Simulation summary

1. Co$_{3}$RuAg$_{6}$Cu$_{6}$ (Pm), +1% uniaxial strain along [100]: HSE06 electronic DOS in a window of about ±0.4 eV centered on the Fermi energy 0.298 states/eV per atom, spin polarisation in the vicinity of the Fermi level -14.59 %, maximum local spin moment 2.314 Bohr magnetons
2. SrCu$_{2}$O$_{3}$ (Pmmn), -3% uniaxial strain along [001]: MS1 electronic DOS in a window of about ±0.4 eV centered on the Fermi energy 0.295 states/eV per atom
3. CrPd2 (Fmmm): r²SCAN electronic DOS in a window of about ±0.4 eV centered on the Fermi energy 0.810 states/eV per atom, maximum local spin moment 3.304 Bohr magnetons
4. Ti4Mn3Fe (I4/mmm), I4/mmm order with 50% unlike pairs: optB88-vdW electronic DOS in a window of about ±0.4 eV centered on the Fermi energy 1.089 states/eV per atom
5. CuVO3 (Im-3), -0.8% biaxial strain in the (111) plane: r²SCAN electronic DOS in a window of about ±0.4 eV centered on the Fermi energy 0.489 states/eV per atom, strain energy per atom 1.555 meV per atom, mean biaxial stress (tension positive) -3.048 GPa
6. Si5Se5S (Cm), on the lattice of Ge5Se5S: LDA electronic DOS in a window of about ±0.4 eV centered on the Fermi energy 0.355 states/eV per atom
7. Ni$_{2}$Pd$_{4}$Cu$_{3}$Sn$_{3}$ (P3m1): SCAN electronic DOS in a window of about ±0.4 eV centered on the Fermi energy 0.463 states/eV per atom
8. Ni$_{5}$Cu$_{7}$ (P3m1), -2.4% biaxial strain in the (0001) plane: vdW-DF2 electronic DOS in a window of about ±0.4 eV centered on the Fermi energy 0.927 states/eV per atom, spin polarisation in the vicinity of the Fermi level -21.46 %, maximum local spin moment 0.330 Bohr magnetons